Mo/N-terminated β-Mo2N(001) with adsorbed Mo(HI)(NH)I by rev-vdW-DF2 (remark: the program warned about an electronic state; some starts fell apart, so it may be short-lived) => minimum Mo-Mo bond length between adsorbate and surface 2.53 Å, closest I(ads)–Mo(surf) contact 2.82 Å, closest N(ads)–Mo(surf) contact 2.01 Å, maximum Mo–I bond distance in the adsorbate 2.91 Å, adsorbate I–H bond length 1.69 Å, adsorbate Mo–N bond length 1.88 Å
MoBr2 on Mo(321) by rev-vdW-DF2 (remark: some starts fell apart, so it may be short-lived) => minimum Mo-Mo bond length between adsorbate and surface 2.40 Å, closest Br(ads)–Mo(surf) contact 2.66 Å, maximum Mo–Br bond distance in the adsorbate 2.76 Å
Si-terminated Mo3Si(110) slab carrying adsorbed Mo(N(CH3)2) by rev-vdW-DF2 => minimum Mo-Mo bond length between adsorbate and surface 2.33 Å, closest Mo(ads)–Si(surf) contact 2.58 Å, closest N(ads)–Si(surf) contact 1.90 Å, adsorbate Mo–N bond length 2.23 Å, adsorbate C–N bond length 1.48 Å
MoO2Cl2* on Si-terminated tetragonal MoSi2(112) with Mo* preadsorbed at 19.4 nm⁻², simulation cell of 1.24 nm² in the surface plane by rev-vdW-DF2 (remark: the surface itself rearranges; an adsorbed state may be short-lived; it may split as it lands) => minimum Mo-Mo bond length between adsorbate and surface 2.66 Å, closest Cl(ads)–Mo(surf) contact 2.37 Å, closest O(ads)–Mo(surf) contact 1.97 Å, maximum Mo–Cl bond distance in the adsorbate 2.67 Å, maximum Mo–O bond distance in the adsorbate 2.07 Å